DFT results

Calculations on monoclinic BaF₅Rh (#15) with r2SCAN meta-GGA yield a theoretical band-gap energy of 1.04 eV.